DFT results

indium gallium aluminum arsenide InGa₂Al₃As₆ (C222, No. 21) by r2SCAN meta-GGA → mean atomic volume 23.7 Å3/atom
yttrium magnesium beryllium boride YMg₃BeB₂₇ (Cm, No. 8) by r2SCAN meta-GGA → mean atomic volume 8.2 Å3/atom
BaMg3Al2Si2O10F2 (P-1) by r2SCAN meta-GGA → mean atomic volume 12.2 Å3/atom
platinum silver sulfide PtAg₂S (Cmcm, No. 63) by r2SCAN meta-GGA → mean atomic volume 17.6 Å3/atom
Ca26ZrC27Se9 (P-6m2) by B3LYP → mean atomic volume 19.4 Å3/atom
CoOs₄Ir₄Au intermetallic (P-3m1, No. 164) by r2SCAN meta-GGA → mean atomic volume 14.2 Å3/atom
BeSi₄Te (P3m1, No. 156) by r2SCAN+rVV10 → mean atomic volume 20.8 Å3/atom
lead mercury zirconium oxide Pb₁₆HgZr₁₅O₄₈ (P1, No. 1) by HSE06 hybrid DFT → mean atomic volume 14.6 Å3/atom
Cu₂BiSbS₄ (Pmc2₁, No. 26) by r2SCAN+D4 → mean atomic volume 21.0 Å3/atom
Mn₂FeNi₆Ir₃ intermetallic (P-3m1, No. 164) by r2SCAN meta-GGA → mean atomic volume 12.2 Å3/atom
Ag₄SrBaSi₂S₈ (P222, No. 16) by r2SCAN+rVV10 → mean atomic volume 22.1 Å3/atom
Ti₃Mo₂Tc₂ intermetallic (I4/mmm, No. 139) by r2SCAN meta-GGA → mean atomic volume 15.2 Å3/atom